HfO2 (Pca21), Ti on Hf's site next to interstitial O, charge +1, spin 1/2, about C1 symmetry
functional: DD-PBE0 on HSE06 geometries
remark: this charge is never the stable one; the electron may be partly the host's own
net unpaired spin on all hafnium atoms combined: 0.00 electrons
net unpaired spin on all oxygen atoms combined: 1.01 electrons
net unpaired spin on all titanium atoms combined: -0.01 electrons